Crystal, Symmetry, System, Functional, Remark, Surface energy [J/m²]
CuNiRhZn, "F-43m, No. 216", "(110) slab, film thickness 8.2 Å", MACE-MPA-0 (machine-learned potential), -, 1.4
InSbSn2, "I-42d, No. 122", "(110) slab, film thickness 7.0 Å", SevenNet-l3i5 (machine-learned potential), -, 0.2
Co4ZnGa3, R-3m, "(11-20) surface, 8.0 Å film", HISS, doubtful: it includes the strain energy of another functional's geometry, 2.2
Al2InP3, "Cc, No. 9", "(010) slab, film thickness 5.9 Å", r²SCAN+D4, -, 1.1
ordered Hf0.2Ti0.8N, "I4/mmm, No. 139", "(110) slab, film thickness 6.4 Å", r2SCAN meta-GGA, -, 1.5
LiMnIrO6, P312, "(11-20) surface, 10.0 Å film", DFT (PBEsol), doubtful, 0.5
CmAs, "Fm-3m, No. 225", "(001) slab, film thickness 14.5 Å", r2SCAN meta-GGA, -, 0.7
Ga2Al3As3Sb2, Imm2, "(100) surface, 6.2 Å film", PET-OMAD-S (machine-learned potential), -, 0.7